First-principles data

HSE06-D3(BJ)//r2SCAN+rVV10 run on a-SiO₂ (4.1 OH/nm²), bis(cyclopentadienyl)dimethylhafnium adsorbed on a full inhibitor layer of (dimethylamino)trimethylsilane (bound by SiMe3(NMe2) + H* → SiC3H9* + C2H7N; 2.8 per nm²), less one molecule per cell,, A = 1.45 nm² per cell (remark: not checked against measurements; one patch of a glass that a learned potential made; the slab has a lower form) finished: adsorption energy for molecular (undissociated) adsorption, negative if favorable = -0.86 eV